DFT results

* pristine (001) facet of anatase TiO2, etch step *TiCl2 + HCl(g) → *TiCl2-Cl + H (on 1 O) (HCl splitting its H-Cl bond; once the site has reacted with 2 HCl), cell area 1.28 nm²: r²SCAN+rVV10 (remark: the reference surface relaxed to a lower form; the surface is metastable, as it has a lower form) titanium-chlorine distance in the transition-state geometry, for the bond that forms 2.71 Å, chlorine-hydrogen distance in the transition-state geometry, for the bond that breaks 1.40 Å, lower limit of the imaginary vibrational frequency at the transition state 280 cm^-1